First-principles data

With r²SCAN+SOC, we obtain for a neutral Au vacancy in Sn2AuPdLa (P4/nmm) (30-atom supercell, elemental reference states) (remark: doubtful: it includes the strain energy of another functional's geometry) a defect formation energy of 0.94 eV.
Calculations on a neutral Tl-on-Ba antisite in NbTlBa2O6 (R-3) (30-atom supercell, elemental reference states) with r²SCAN+D3(BJ) yield a defect formation energy of 6.45 eV.
With DFT (PBEsol), we obtain for neutral interstitial C in Ga4Pt6Sr (P-6m2) (33-atom supercell, elemental reference states) a defect formation energy of 3.29 eV.
Calculations on a neutral Fe vacancy in AlFe2Ta (P4/mmm) (32-atom supercell, elemental reference states) with SCAN+rVV10 (remark: doubtful: it includes the strain energy of another functional's geometry) yield a defect formation energy of 1.75 eV.
With N12, we obtain for neutral interstitial O in WNb2TaSe8 (Pmm2) (24-atom supercell, elemental reference states) (remark: doubtful: it includes the strain energy of another functional's geometry) a defect formation energy of -1.17 eV.
Calculations on a neutral P-on-Fe antisite in filled skutterudite Fe4ThP12 (34-atom supercell, elemental reference states) with MACE-MPA-0 (machine-learned potential) yield a defect formation energy of 2.71 eV.
Calculations on a neutral S vacancy in FeAgS2 (I-42d) (40-atom supercell, elemental reference states) with MACE-MPA-0 (machine-learned potential) yield a defect formation energy of 1.94 eV.
Calculations on a neutral La vacancy (17-fold site) in Ga3NiLa4 (Pmm2) (32-atom supercell, elemental reference states) with vdW-DF2 (remark: doubtful: it includes the strain energy of another functional's geometry) yield a defect formation energy of 1.78 eV.